| crystal | space group | functional | net spin moment [μB/atom] |
|---|---|---|---|
| orthorhombic Pd2PtP | Pnma, #62 | r2SCAN | 0.00 |
| tetragonal Cu8TlAl27As18Se18 | P-4m2, #115 | HSEsol | 0.00 |
| monoclinic Ta2NiAs | P21/m, #11 | r2SCAN | 0.00 |
| tetragonal Ra3GeO5 | I4/mcm, #140 | r2SCAN | 0.00 |
| AlN | F-43m | r²SCAN+rVV10 | 0.00 |
| β-tin selenide | - | optB86b-vdW | 0.00 |
| monoclinic Ga2Se5 | C2/m, #12 | r²SCAN+rVV10 | 0.00 |
| BiCuO2 | P21/m | r²SCAN+rVV10 | 0.00 |
| hexagonal HfTaAlC | P-6m2, #187 | LDA | 0.00 |
| Cu2GeTe3 | Cc | r2SCAN | 0.00 |
| Th2C2S | C2/c | r2SCAN | 0.00 |
| monoclinic SrCa3Mg4Si8O24 | P2, #3 | r2SCAN | 0.00 |